DFT results

[r²SCAN with HSE06 band edges] Ni3B on a Si(111) substrate (remark: this method failed its lab check): ΦBn = 0.65 eV, ΦBp = 0.47 eV
[r²SCAN+rVV10] CsPbBr3(110) [Pm-3m]/AlInN2(100) [Pmc21] [wurtzite (11-20)] junction: ideal work of separation = 0.74 J/m2, smallest cross-interface atomic separation = 2.38 Å, interface dipole (ID) = -0.01 eV
[r²SCAN+rVV10] TaNi2(001) [I4/mmm]/BaTiO3(11-20) [R3m] junction: smallest cross-interface atomic separation = 1.78 Å, interface dipole (ID) = 1.55 eV
[r²SCAN+rVV10] PtTe/single-layer SnO junction: Wad (unrelaxed) = 0.288 J/m2, vertical separation dz at the interface = 3.477 Å, WF of the contact = 4.778 eV, vacuum level with the sheet relative to that without it = -0.245 eV
[r²SCAN+rVV10] K(110)/β-YF3-type YF3(111): film–substrate separation = 1.71 Å
[r²SCAN+rVV10] BiOCl(001) [P4/nmm]/WS2(0001) [P63/mmc] junction: ideal work of separation = 0.27 J/m2, smallest cross-interface atomic separation = 3.42 Å, interface dipole (ID) = -0.08 eV
[DFT-r2SCAN] WN on an In2AsP(001) substrate: interface energy = -1.20 J/m2
[r²SCAN+rVV10 with HSE06 band edges] Si3Ge(210) [P-4m2] [diamond structure (310)]/CaAl4O7(100) [C2/c] interface: band offset VBM(Si3Ge) − VBM(CaAl4O7) = 3.46 eV, band offset CBM(Si3Ge) − CBM(CaAl4O7) = -1.59 eV
[r²SCAN+rVV10 with HSE06 band edges] TaB(001) [Cmcm]/C(111) [Fd-3m] interface (remark: this method failed a lab check: a barrier's change between two metals on one substrate): ΦBn = 4.08 eV, ΦBp = 1.22 eV
[r²SCAN+rVV10] I4/mmm TaNi2(001) on I4/mmm SrGa4(112): ideal work of separation = 3.07 J/m2, smallest cross-interface atomic separation = 2.36 Å, contact potential = 1.38 eV
[r²SCAN+rVV10 with HSE06 band edges] PtSi(101) [Pnma]/AgAlSe2(110) [I-42d] interface (remark: this method failed a lab check: a barrier's change between two metals on one substrate): ΦBn = 1.03 eV, ΦBp = 1.28 eV
[r²SCAN+rVV10] Te2O5(10-1) [P21]/SiC2N4(111) [Pn-3m] junction: ideal work of separation = 0.81 J/m2, smallest cross-interface atomic separation = 1.65 Å, interface dipole (ID) = 0.00 eV
[r²SCAN with HSE06 band edges] LaTe on an AlGaSb2(001) substrate (remark: this method failed its lab check): ΦBn = 0.96 eV, ΦBp = -0.11 eV
[r²SCAN with HSE06's opening] a-SiO2/largely crystalline HfO2 with a layer of (B,Ca)Ox, B:Ca = 50:50, at 10.9×10¹⁴ cations/cm² (remark: a learned potential made the glass; this method failed its lab check): computed slab band gap = 4.919 eV
[r²SCAN+rVV10] Au(111)/orthorhombic perovskite-type CaSnO3(001): film–substrate separation = 2.04 Å
[DFT-r2SCAN] largely disordered Ti3Sc on amorphous HfO2 with 2 O/nm² between them (remark: a learned potential made the glass): electrode work function (WF) after interface cleavage = 3.404 eV, W_sep (unrelaxed) = 4.396 J/m2
[HSE06 + spin-orbit coupling] SiGe (87.5% Ge)/Al0.625Ga0.375As0.875P0.125 heterojunction, pseudomorphic on Ge(110) (remark: this method failed a lab check: barrier for electrons): band offset CBM(Al0.625Ga0.375As0.875P0.125) − CBM(Si0.125Ge0.875) = 0.213 eV
[r²SCAN+rVV10 with HSE06 band edges] CuS2(110) [Pa-3]/BiFeO3(11-20) [R3c] interface (remark: this method failed a lab check: a barrier's change between two metals on one substrate): ΦBn = 1.49 eV, ΦBp = 1.89 eV
[r²SCAN with HSE06 band edges] Ni3Si on AlSb(001) (remark: this method failed its lab check): ΦBn = 1.05 eV, ΦBp = 0.52 eV
[r²SCAN+rVV10 with HSE06 band edges] CuI(110) [F-43m]/InGaAs2(112) [P-4m2] [zincblende (110)] interface, coincidence cell 2 (remark: not checked against measurements): band offset VBM(CuI) − VBM(InGaAs2) = -0.43 eV, band offset CBM(CuI) − CBM(InGaAs2) = 1.57 eV
[HSE06 + spin-orbit coupling] Si0.53125Ge0.4375Sn0.03125/GeSn (3.125% Sn) heterojunction, pseudomorphic on Ge(001): band offset CBM(Ge0.96875Sn0.03125) − CBM(Si0.53125Ge0.4375Sn0.03125) = 0.289 eV, band offset VBM(Si0.53125Ge0.4375Sn0.03125) − VBM(Ge0.96875Sn0.03125) = -0.360 eV, computed band gap of Si0.53125Ge0.4375Sn0.03125 = 0.684 eV, computed band gap of Ge0.96875Sn0.03125 = 0.614 eV
[r²SCAN+rVV10 with HSE06 band edges] P6/mmm TaB2(0001) on Pnma LaGaO3(110) (remark: this method failed a lab check: a barrier's change between two metals on one substrate): ΦBn = 1.93 eV, ΦBp = 3.58 eV
[r²SCAN+rVV10] Ni3Se2(01-12) [R32]/ZrS3(001) [P21/m] junction: smallest cross-interface atomic separation = 3.30 Å, interface dipole (ID) = -0.02 eV
[HSE06 + spin-orbit coupling] GeSn (6.25% Sn)/ZnSe heterojunction, pseudomorphic on Ge(110): band offset VBM(Ge0.9375Sn0.0625) − VBM(ZnSe) = 1.697 eV, computed band gap of Ge0.9375Sn0.0625 = 0.482 eV, computed band gap of ZnSe = 2.319 eV
[r²SCAN+rVV10] P42/mnm MoO2(101) on I4/mcm Ta2Ni(110): ideal work of separation = 4.37 J/m2, smallest cross-interface atomic separation = 2.00 Å
[r²SCAN with hybrid band edges] a-Hf0.9Ti0.1O2/4H-SiC interface (remark: a learned potential made the glass): valence-edge offset (barrier for holes) = 2.024 eV
[r²SCAN+rVV10 with HSE06 band edges] PtCoO2(0001) [R-3m]/FeSi2(201) [Cmce] interface (remark: this method failed a lab check: a barrier's change between two metals on one substrate): ΦBn = 1.09 eV, ΦBp = 0.53 eV
[DFT-r2SCAN] Lu3Si5 on Si(111), with segregated Al: interface energy = 0.32 J/m2
[r²SCAN+rVV10 with HSE06 band edges] AgGaSe2(101) [I-42d]/AgInS2(101) [I-42d] interface (remark: not checked against measurements): band offset VBM(AgGaSe2) − VBM(AgInS2) = 0.35 eV, band offset CBM(AgGaSe2) − CBM(AgInS2) = 0.28 eV
[DFT-r2SCAN] YPt2 on a ZnO(10-10) substrate: interface energy = -1.20 J/m2
[r²SCAN+rVV10 with dielectric-dependent hybrid r²SCAN band edges] MgGeP2(001) [I-42d]/CuBr(100) [F-43m] interface (remark: not checked against measurements): band offset VBM(MgGeP2) − VBM(CuBr) = -0.35 eV, band offset CBM(MgGeP2) − CBM(CuBr) = -0.76 eV
[r²SCAN+rVV10] Ti3AlN(111) [Pm-3m]/La2O3(0001) [P-3m1] junction: smallest cross-interface atomic separation = 1.93 Å, interface dipole (ID) = 2.31 eV